| Crystal | System | Functional | Sc-N distance (breaking bond) [Å] | Sc-N Mayer bond order (breaking bond) | Si-H distance (breaking bond) [Å] | Si-H Mayer bond order (breaking bond) | Sc-H distance (forming bond) [Å] | Sc-H Mayer bond order (forming bond) |
|---|---|---|---|---|---|---|---|---|
| transition state of the gas-phase ligand exchange Sc(N(CH3)2)3 + Si2H6 → ScH(N(CH3)2)2 + CH3N(CH3)SiH2SiH3 | singlet pathway | ωB97X-D3(BJ) | 2.08 | 0.58 | 1.54 | 0.67 | 2.11 | 0.27 |